Calculated properties

Li2Nb4O11 (C2/c) was studied in r²SCAN, where its volume equals 12.1 Å^3/atom.
SrIrSbO₆ (No. 163) was studied in HSE, where its calculated electronic band gap equals 1.39 eV.
Within r²SCAN, La7Co2Sn3 (Cmmm) is found to have an average Bader volume per La atom of 25.5 Å³, an average Bader volume per Co atom of 19.3 Å³ and an average Bader volume per Sn atom of 46.0 Å³.
Within r²SCAN, Sc₂Ni₂Zn₃ (No. 12) is found to have an ε2^inter(3 eV) of 13 and an ε2^inter(5 eV) of 6.9.
NbVFe (No. 74) was studied in r²SCAN, where its L* value equals 83, its a* (CIELAB colour) equals -3, its CIELAB b* equals 4 and its chroma in the CIE L*a*b* colour space equals 5.
Within r²SCAN+rVV10, RbAmSe₂ (No. 166) is found to have an electronic density of states N(EF) with SO coupling of 0.67 per eV per atom.
Within r²SCAN+rVV10, C₁₂H₂₂Se₂Si₂ (No. 2) is found to have an electron effective mass m* of 8.00 m₀.
Within r²SCAN, NiRhAs₄ (No. 14) is found to have a ρλ product along the least favorable axis of 27.7 ×10⁻¹⁶ Ω m².
HfZr₂N (No. 166) was studied in r²SCAN (remark: metallic, and in good metals electrons carry most of the heat), where its Pugh's ductility index (B/G) equals 1.90, its longitudinal acoustic velocity equals 5.27 km/s, its shear sound velocity equals 2.93 km/s, its average sound velocity equals 3.26 km/s, its Debye temperature (ΘD) equals 371 K and its κph,min equals 0.91 W/m-K.
TiTa₅Mo₄ (No. 123) was studied in r²SCAN, where its calculated electronic band gap equals 0.00 eV.
Within r²SCAN, ScHf₄N₅ (No. 87) (remark: metallic, and in good metals electrons carry most of the heat) is found to have a Pugh's ductility index (B/G) of 1.51, a longitudinal acoustic velocity of 6.52 km/s, a shear sound velocity of 3.86 km/s, an average sound velocity of 4.28 km/s, a Debye temperature (ΘD) of 564 K and a κph,min of 1.6 W/m-K.
Within r²SCAN+rVV10 shifted to the HSE06 gap, K₂TlGdI₆ (No. 5) is found to have a direct-transition absorption onset at α = 1 × 10⁴ cm⁻¹ of 4.11 eV, a calculated absorption onset relative to the band gap of 0.18 eV, a direct-transition absorption onset at α = 10 × 10⁴ cm⁻¹ of 5.04 eV, a 589 nm absorption coefficient due to k-conserving transitions of 0.00 per μm and a η_max of an ideal 0.5 μm thick solar cell (direct transitions only) of 0.0 %.
Within r²SCAN, ThReB₄ (No. 65) (remark: metallic, and in good metals electrons carry most of the heat) is found to have a Pugh's ductility index (B/G) of 1.25, a longitudinal acoustic velocity of 6.65 km/s, a shear sound velocity of 4.14 km/s, an average sound velocity of 4.56 km/s, a Debye temperature (ΘD) of 608 K and a κph,min of 1.7 W/m-K.
Within r²SCAN, Ti3Fe8Ga (R3m) is found to have a m(Ga) of -0.09 μ_B.
Within r²SCAN, Mn₃AlB₄ (No. 47) is found to have a C11 of 186 GPa, a C12 of 44.7 GPa, a C13 of 84.3 GPa, a C22 of 452 GPa, a C23 of 103 GPa and a C33 of 379 GPa.
Within r²SCAN+rVV10, Sr₃AsBrCl₂ (No. 123) is found to have a Pugh's ductility index (B/G) of 1.56, a longitudinal acoustic velocity of 4.31 km/s, a shear sound velocity of 2.54 km/s, an average sound velocity of 2.81 km/s, a Debye temperature (ΘD) of 262 K and a κph,min of 0.51 W/m-K.
Y₂Cu₂Si₃ (No. 63) was studied in r²SCAN, where its unscreened intraband plasma energy equals 2.83 eV, its unscreened plasma energy (minimum over polarisation directions) equals 1.86 eV, its ħω of the lowest plasmon equals 15.87 eV, its fraction of incident sunlight absorbed by an opaque specimen equals 48 %, its fraction of daylight transmitted by a 10-nm-thick film equals 21 % and its hyperbolic spectral bandwidth Δ(ħω) equals 0.00 eV.
Na₃NdTb₂S₆ (No. 12) was studied in r²SCAN shifted to the HSE06 gap, where its long-wavelength refractive index equals 2.23, its high-frequency dielectric constant equals 4.96, its real part of the complex refractive index at 589 nm equals 2.34, its birefringence in the long-wavelength limit equals 0.120, its birefringence at a wavelength of 589 nm equals 0.149 and its constringence equals 15.
Within r²SCAN, YAgF₄ (No. 141) is found to have a silver electric field gradient (Vzz) of 2.23 ×10²¹ V/m², a (Vxx − Vyy)/Vzz at the Ag site of 0.00, an yttrium electric field gradient (Vzz) of -0.69 ×10²¹ V/m², a (Vxx − Vyy)/Vzz at the Y site of 0.00, a fluorine electric field gradient (Vzz) of 2.02 ×10²¹ V/m² and a (Vxx − Vyy)/Vzz at the F site of 0.19.
Li₇NpO₆ (No. 146) was studied in r²SCAN shifted to the HSE06 gap, where its long-wavelength refractive index equals 1.78, its high-frequency dielectric constant equals 3.18, its real part of the complex refractive index at 589 nm equals 1.81, its birefringence in the long-wavelength limit equals 0.038, its birefringence at a wavelength of 589 nm equals 0.039 and its constringence equals 37.
Sr₂ScAu₃Sn₄ (No. 115) was studied in r²SCAN, where its per-atom electron population of the occupied Sn(5p) states equals 3.3 and its occupied Sn 5p band center relative to the Fermi level equals -2.57 eV.
SrZnV(PO₄)₂ (No. 2) was studied in HSE, where its calculated electronic band gap equals 3.31 eV.
Within HSE, Rb₂UI₂Br₄ (No. 12) is found to have a largest absolute integrated magnetization in any U atomic sphere of 1.94 μ_B.
Within r²SCAN, Pt12Si5 (I4/m) is found to have an unscreened intraband plasma energy of 3.26 eV, a plasmonic quality factor −ε1/ε2 at 633 nm of 0.01, a fraction of incident sunlight absorbed by an opaque specimen of 44 %, a fraction of daylight transmitted by a 10-nm-thick film of 23 % and an avg. Im ε_inter for λ from 800 to 2500 nm of 34.